Calculations on the etch step (*N)3SiF + HCl(g) → (*N)2SiClF + *NH (HCl breaking the Si-N back bond) on β-Si3N4(10-10) surface with 4.5 NH2 groups and 4.5 NH groups per nm² (in-plane cell area of 1.32 nm²) with transition-state theory on r²SCAN+rVV10 (remark: this method missed its lab check on barriers; a higher saddle may lie on the way; a proton is already shared or passed in the adsorbed state) yield a log10 of the rate constant of crossing the barrier in s⁻¹ (from the adsorbed state, 25 °C) of -23.7, a log10 of the rate constant of crossing the barrier in s⁻¹ (from the adsorbed state, 250 °C) of -8.1 and a log10 of the rate constant of crossing the barrier in s⁻¹ (from the adsorbed state, 600 °C) of 0.2. With transition-state theory on RPBE//r²SCAN+rVV10, we obtain for the etch step (*CH2)SiF(CH3)2 + HF(g) + H2O(g) → *CH3 + H2O(g) + SiF2(CH3)2(g) (HF breaking the last Si-C back bond, with H2O as the proton's relay) on α-cristobalite SiO2(101) at a single-silanol coverage of 4.9 groups/nm² (in-plane cell area of 1.63 nm²) (remark: r2SCAN+rVV10 missed its lab check on barriers) a log10 of the rate constant of crossing the barrier in s⁻¹ (from the adsorbed state, 25 °C) of -24.7, a log10 of the rate constant of crossing the barrier in s⁻¹ (from the adsorbed state, 250 °C) of -8.9 and a log10 of the rate constant of crossing the barrier in s⁻¹ (from the adsorbed state, 600 °C) of -0.4.